DFT results

Within transition-state theory on optB88-vdW//r2SCAN+rVV10, the reaction Mo(NtBu)2(NMe2)2 → Mo(NtBu)2(NMe2)* + NMe2* (Mo(NtBu)2(NMe2)2 = bis(tert-butylimido)bis(dimethylamido)molybdenum) at a full inhibitor layer of aniline (bound by aniline → C6H6N* + ½ H2; 2.7 per nm²), less one molecule per cell, on bare W(110) (1.48 nm² cell, gas at 10 Pa) (remark: not checked against measurements; an unconfirmed saddle; the product can fall back, so it assumes a further step that takes 1 s; with estimated vibrations) is found to have a log10 of net reaction events per site per second at 150 °C, disregarding competing reactions of -4.2, a log10 of net reaction events per site per second at 250 °C, disregarding competing reactions of -6.3 and a log10 of net reaction events per site per second at 350 °C, disregarding competing reactions of -8.4. The reaction C4H7O2* + H2O → nPrCOOH + OH* at a full inhibitor layer of butanoic acid (bound by nPrCOOH + OH* → C4H7O2* + H2O; 3.4 per nm²) on amorphous SiO₂ with 4.1 OH/nm² (1.45 nm² surface unit cell, gas-phase pressure of 10 Pa) was studied in transition-state theory on r2SCAN+rVV10 (remark: this method missed its lab check on layers' densities and losses; a higher saddle may lie on the way; one patch of a glass that a learned potential made; the loss may only thin the layer; the slab has a lower form), where its log10 of net reaction events per site per second at 150 °C, disregarding competing reactions equals -4.8, its log10 of net reaction events per site per second at 250 °C, disregarding competing reactions equals -3.8, its log10 of net reaction events per site per second at 350 °C, disregarding competing reactions equals -3.1 and its log10 of net reaction events per site per second at 450 °C, disregarding competing reactions equals -2.6. Within transition-state theory on ωB97M-V//r2SCAN+rVV10, the reaction [C6H6N]* + Ru(tmm)(CO)3 → [C6H6N]Ru(tmm)(CO)2* + CO (Ru(tmm)(CO)3 = tricarbonyl(trimethylenemethane)ruthenium) at a full inhibitor layer of aniline (bound by aniline → C6H6N* + H*; 2.7 per nm²), less one molecule per cell, on bare amorphous Al₂O₃ surface (1.11 nm² surface unit cell, gas-phase pressure of 10 Pa) (remark: not checked against measurements; from a constrained structure, not a true saddle; one patch of a glass that a learned potential made; with estimated vibrations) is found to have a log10 of net reaction events per site per second at 150 °C, disregarding competing reactions of -19.3, a log10 of net reaction events per site per second at 250 °C, disregarding competing reactions of -15.5 and a log10 of net reaction events per site per second at 350 °C, disregarding competing reactions of -12.9. The reaction [C8H17O3P]H* + Ru(EtCp)2 → [C8H17O3P]Ru(EtCp)* + EtCpH (Ru(EtCp)2 = bis(ethylcyclopentadienyl)ruthenium) at a full inhibitor layer of octylphosphonic acid (bound by OctPO3H2 → PC8H18O3* + ½ H2; 5.0 per nm²), less one molecule per cell, on clean TiN(100) (1.78 nm² surface unit cell, gas-phase pressure of 10 Pa) was studied in transition-state theory on rev-vdW-DF2//r2SCAN+rVV10 (remark: not checked against measurements; a lower path may exist; from a constrained structure, not a true saddle; its electronic state is in doubt; the final products' energy is unknown; with estimated vibrations), where its log10 of net reaction events per site per second at 150 °C, disregarding competing reactions equals -88.3, its log10 of net reaction events per site per second at 250 °C, disregarding competing reactions equals -71.6 and its log10 of net reaction events per site per second at 350 °C, disregarding competing reactions equals -60.3. The reaction InCp → C5H4In* + H* (by C-H scission; InCp = (cyclopentadienyl)indium) at a full inhibitor layer of butanethiol (bound by BuSH → C4H9S* + ½ H2; 5.9 per nm²), less one molecule per cell, on pristine Mo(110) (1.54 nm² surface unit cell, gas-phase pressure of 10 Pa) was studied in transition-state theory on optB88-vdW//r2SCAN+rVV10 (remark: not checked against measurements; assumes that the H is carried off; from a constrained structure, not a true saddle; the top may be a constrained point on the way into the layer; with estimated vibrations), where its log10 of net reaction events per site per second at 150 °C, disregarding competing reactions equals -4.0, its log10 of net reaction events per site per second at 250 °C, disregarding competing reactions equals -3.3 and its log10 of net reaction events per site per second at 350 °C, disregarding competing reactions equals -2.8. The reaction [C8H17O3P]H* + RuO4 → [C8H17O3P]ORuO2(OH)* at a full inhibitor layer of octylphosphonic acid (bound by OctPO3H2 → PC8H18O3* + ½ H2; 5.7 per nm²) on pristine Ru(0001) (1.57 nm² surface unit cell, gas-phase pressure of 10 Pa) was studied in transition-state theory on rev-vdW-DF2//r2SCAN+rVV10 (remark: not checked against measurements; with estimated vibrations), where its log10 of net reaction events per site per second at 150 °C, disregarding competing reactions equals -8.2, its log10 of net reaction events per site per second at 250 °C, disregarding competing reactions equals -6.8 and its log10 of net reaction events per site per second at 350 °C, disregarding competing reactions equals -5.8. Within transition-state theory on rev-vdW-DF2//r2SCAN+rVV10, the reaction C2H5* + H2O → C2H6O + H* at a full inhibitor layer of iodoethane (bound by EtI → C2H5* + I*; 1.7 per nm²) on amorphous HfO2 with 6.7 OH per nm² (1.19 nm² cell, gas at 10 Pa) (remark: r2SCAN+rVV10 missed its lab check on layers' densities and losses; one patch of a glass that a learned potential made; other bonds change too) is found to have a log10 of net reaction events per site per second at 150 °C, disregarding competing reactions of -13.0, a log10 of net reaction events per site per second at 250 °C, disregarding competing reactions of -10.4, a log10 of net reaction events per site per second at 350 °C, disregarding competing reactions of -8.6 and a log10 of net reaction events per site per second at 450 °C, disregarding competing reactions of -7.2. Within transition-state theory on optB88-vdW//r2SCAN+rVV10, the reaction [C8H17O3P]H* + RuO4 → [C8H17O3P]ORuO2(OH)* at a full inhibitor layer of octylphosphonic acid (bound by OctPO3H2 → PC8H18O3* + ½ H2; 5.4 per nm²) on pristine Cu(111) (1.48 nm² surface unit cell, gas-phase pressure of 10 Pa) (remark: not checked against measurements; with estimated vibrations) is found to have a log10 of net reaction events per site per second at 150 °C, disregarding competing reactions of -7.2, a log10 of net reaction events per site per second at 250 °C, disregarding competing reactions of -5.8 and a log10 of net reaction events per site per second at 350 °C, disregarding competing reactions of -5.0. Within transition-state theory on r2SCAN+rVV10, the reaction [C5H7O2]* + Ru(cymene)(chd) → [C5H7O2]Ru(cymene)* + chd (Ru(cymene)(chd) = (1,3-cyclohexadiene)(p-cymene)ruthenium) at a full inhibitor layer of acetylacetone (enol) (bound by Hacac + NH2* → C5H7O2* + NH3; 3.4 per nm²), less one molecule per cell, on amorphous Si3N4 with 4.3 NH2 and 4.3 NH per nm² (1.16 nm² cell, gas at 10 Pa) (remark: not checked against measurements; a spectator ligand has slipped on or left its metal; crowded by its periodic images; from a constrained structure, not a true saddle; its edge-sharing tetrahedra may be unusually reactive; one patch of a glass that a learned potential made; the products lie above the transition state; the slab has a lower form; with estimated vibrations) is found to have a log10 of net reaction events per site per second at 150 °C, disregarding competing reactions of -23.6, a log10 of net reaction events per site per second at 250 °C, disregarding competing reactions of -19.1 and a log10 of net reaction events per site per second at 350 °C, disregarding competing reactions of -16.1. Within transition-state theory on r2SCAN+rVV10, the reaction Mo(PhEt)(PhEt·H)* + H2 → MoH(PhEt)* + PhEt·H2 on amorphous TiO2 with 4.1 OH per nm², carrying the product of O-H* + Mo(PhEt)2 → O-Mo(PhEt)(PhEt·H)* (1.46 nm² cell, gas at 10 Pa) (remark: not checked against measurements; a lower path may exist; one patch of a glass that a learned potential made; other bonds change too; the precursor's own reaction is doubtful) is found to have a log10 of net reaction events per site per second at 150 °C, disregarding competing reactions of -8.5, a log10 of net reaction events per site per second at 250 °C, disregarding competing reactions of -5.3, a log10 of net reaction events per site per second at 350 °C, disregarding competing reactions of -3.3 and a log10 of net reaction events per site per second at 450 °C, disregarding competing reactions of -2.1. The reaction Mo(cht)(CO)3 → Mo(cht)(CO)2* + CO (Mo(cht)(CO)3 = tricarbonyl(cycloheptatriene)molybdenum) on wurtzite-structure (B4) CoO(0001) with 5.7 bridging OH per nm², standing in for the native oxide of cobalt (1.40 nm² surface unit cell, gas-phase pressure of 10 Pa) was studied in transition-state theory on HSE06-D3(BJ)//r2SCAN+rVV10 (remark: r2SCAN+rVV10 missed its lab check on sticking probabilities; an approximate top, which may be no true saddle; includes a rearrangement of the surface; the adsorbed molecule has a nearly broken bond; the saddle may be that of another motion), where its log10 of net reaction events per site per second at 150 °C, disregarding competing reactions equals -13.4, its log10 of net reaction events per site per second at 250 °C, disregarding competing reactions equals -10.2, its log10 of net reaction events per site per second at 350 °C, disregarding competing reactions equals -8.5 and its log10 of net reaction events per site per second at 450 °C, disregarding competing reactions equals -7.2. The reaction O-[C3H9Si]* + MoCl5 → O-MoCl4* + [C3H9Si]Cl at a full inhibitor layer of (dimethylamino)trimethylsilane (bound by SiMe3(NMe2) + H* → SiC3H9* + C2H7N; 2.8 per nm²) on hydroxylated w-ZnO(0001) with 5.6 bridging OH nm⁻² (1.44 nm² surface unit cell, gas-phase pressure of 10 Pa) was studied in transition-state theory on r2SCAN+rVV10 (remark: not checked against measurements; a surface atom is drawn up, over an unknown barrier; from a constrained structure, not a true saddle; may be too low, as electrons probably enter the slab's coarsely sampled conduction band; other bonds change too; the polar slab has an unscreened field; the top may be a constrained point on the way into the layer; with estimated vibrations), where its log10 of net reaction events per site per second at 250 °C, disregarding competing reactions equals -9.4, its log10 of net reaction events per site per second at 400 °C, disregarding competing reactions equals -7.6 and its log10 of net reaction events per site per second at 550 °C, disregarding competing reactions equals -6.5.